Calculated properties

| compound | case | functional | remark | result |
|---|---|---|---|---|
| O* adlayer on C54-TiSi₂(131) (Si/Ti termination, a < b < c) | slab cell with a surface area of 1.11 nm² | optB88-vdW//rev-vdW-DF2 | not checked against measurements; the surface itself rearranges | E_form per adsorbate (mean, 8.1 nm⁻², O₂(g) reference) -4.09 eV; E_form per adsorbate (mean, 10.9 nm⁻², O₂(g) reference) -4.02 eV |
| Ge(100)-(2×1), with one H on each dimer atom | band of the Ge-H stretch of GeH bonded to three Ge (one mode per cell) at the reacting site before the step Ge-H* + SiMe3(NMe2) → Ge-NMe2* + SiHMe3, 1.3 nm² cell | GGA-PBEsol | not checked against measurements; rough, from few k-points | infrared intensity per cell, sum of the two in-plane polarizations 38 km/mol |
| gaseous RuOCl3⁻ | anion of: trichlorooxoruthenium | ωB97M-V//ωB97X-D3(BJ) | - | spin multiplicity of the ground state 1 |
| AlN(0001), with NH2 on three in four of the top Al atoms and NH3 on the rest | bis(cyclopentadienyl)dihydridomolybdenum adsorbed, 1.00 nm² cell | rev-vdW-DF2//r²SCAN+rVV10 | not checked against measurements; the polar slab has an unscreened field | molecular E_ads, negative for exothermic adsorption -0.60 eV |
| SiBr₃⁻ formation by electron attachment to gas-phase SiBr₃I with loss of a neutral iodine atom | - | ωB97M-V//ωB97X-D3(BJ) | not checked against measurements | thermodynamic threshold energy at 0 K -0.27 eV |
| oxygen vacancy in amorphous In–Ga–Zn–O (In:Ga:Zn = 10:1:1) | 177-atom supercell, sample 3, EF at the CBM, referenced to ½O₂ | HISS | a learned potential made the glass; not checked against measurements | E_f at the most stable site (q = 0) 2.58 eV |
| an O vacancy near the interface of amorphous HfO2 on amorphous In3GaZn2O8 | 2.8 Å into the amorphous In3GaZn2O8 from interface 2, at a site bonded to 3 In + 1 Zn | HSE06 | one site in one model; shallow levels aren't counted; a lower structure may be missing | most stable defect charge state with the Fermi energy at the amorphous In₃GaZn₂O₈ valence-band edge 2 e; stable charge q with the Fermi energy at the amorphous In₃GaZn₂O₈ conduction-band edge 0.00 e |
| amorphous Si₃N₄ film surface with NH₂ and NH site densities of 4.3 and 4.3 nm⁻², respectively | reaction [C11H19O2]* + Ru(EtCp)2 → EtCp* + [C11H19O2]Ru(EtCp) (Ru(EtCp)2 = bis(ethylcyclopentadienyl)ruthenium) at a full inhibitor layer of 2,2,6,6-tetramethyl-3,5-heptanedione (enol) (bound by Hthd + NH2* → C11H19O2* + NH3; 1.7 per nm²), less one molecule per cell,, surface cell area 1.16 nm², p = 10 Pa | transition-state theory on rev-vdW-DF2//r²SCAN+rVV10 | not checked against measurements; crowded by its periodic images; from a constrained structure, not a true saddle; its edge-sharing tetrahedra may be unusually reactive; one patch of a glass that a learned potential made; the reference layer relaxed to a lower form; the slab has a lower form; with estimated vibrations | log10 of the rate constant from the adsorbed state in s⁻¹ at 250 °C -55.8 |
| electron-induced fragmentation of gas-phase CuCl into Cl⁺, a neutral copper atom and 2 outgoing electrons | - | ωB97M-V//ωB97X-D3(BJ) | not checked against measurements | thermodynamic threshold energy at 0 K 16.78 eV |
| La-Ta co-doped m-Hf₀.₅Zr₀.₅O₂ (P21/c), 6.25 cat% La and 6.25 cat% Ta | cell and ions relaxed to zero stress, single Hf₁₄Zr₁₄La₂Ta₂O₆₄ SQS cell | LDA | - | mean strain-clamped static permittivity, electronic plus ionic 19.8; lowest principal static dielectric constant at constant strain 16.0; intermediate principal static dielectric constant (strain-clamped) 20.7; largest eigenvalue of the static dielectric tensor at fixed strain 22.7 |
| amorphous HfO₂ capacitor with TiN(001) electrodes and 5.2 excess O atoms per nm² | added Mg atom (bonded to 5 O at 1.91 to 2.08 Å; 3.1 Å into the amorphous HfO2 from the electrode's outer plane) at Mg on Hf's site (3.1 Å into the amorphous HfO2 from the electrode's outer plane) in a stack | r²SCAN ΔSCF | atoms' shifts narrowly missed their lab check; one small model of the interface; the stack has a lower, rebuilt form; the oxide's binding energies are probably too high | Mg 2p binding energy relative to the Fermi level, calibrated to one measured line 49.28 eV |
| monoclinic hafnium dioxide | F–H defect pair (F_O–Hᵢ), 3-fold Hf-coordinated O site, mean distance 2.08 Å, total magnetic moment 0 μB for q = 0 and 1 μB for q = -1 | HSE06 | one charge is never the lowest (negative U); from an extrapolated curve; such values missed their lab check | Franck–Condon energy EFC in final charge state -1, from the ground-state geometry of initial charge state 0 0.77 eV; Huang–Rhys factor for lattice relaxation after the charge-state change 0 → -1, evaluated in charge state -1 20 |
| SnO2 (P42/mnm) with Nb on 3.12% of the Sn sites (8.6×10²⁰ cm⁻³) | periodic array of neutral dopants, at the undoped r2SCAN lattice, no spin-orbit coupling | TASK on r²SCAN geometries | the same calculation in HSE06 missed its lab check; dopant states pin the Fermi level, so the carrier count is an estimate | computed doping-induced band gap change between the host-like band edges 0.104 eV |
| surface dissociation step PF₃* + * → PF₂* + F* on Al/Ni-terminated NiAl(110) | - | harmonic transition-state theory on RPBE//rev-vdW-DF2 | - | lg(k_fwd/s⁻¹) at 200 °C 5.1; lg(k_fwd/s⁻¹) at 300 °C 6.5; lg(k_fwd/s⁻¹) at 400 °C 7.5; log₁₀(k_−1/s⁻¹), reverse step, per site with θ = 1 for each reacting adsorbate, T = 300 °C 5.1; log10 of the reaction probability per incident gas molecule at 300 °C -6.3 |
| Ru(cyclo[CH2CHCHCHCHCH])(CO)3 adsorbed on Ru(0001) precovered with 10.1 O per nm² | 1.59 nm² cell | rev-vdW-DF2 | - | largest C-O bond length inside the adsorbate 1.17 Å |
| amorphous SiO₂ with a methylated surface, used as a model of SiOCH, having 2.8 Si-CH₃ and 1.4 OH per square nanometer | trimethoxy(propyl)silane adsorbed, in-plane cell area 1.45 nm² | ωB97M-V//r²SCAN+rVV10 | not checked against measurements; one patch of a glass that a learned potential made; the slab may have a lower form | molecular E_ads, negative for exothermic adsorption -1.05 eV |